First-principles data

formula, symmetry, system, method, remark, valence band maximum below the vacuum level [eV]
orthorhombic Ga₂AlP₃(0 1 0), Imm2, thickness t = 17.5 Å, MS2, -, 5.78
rhombohedral BiSbTe₃, R3m, "ultrathin sheet, 2 layers thick", optB86b-vdW, doubtful, 4.93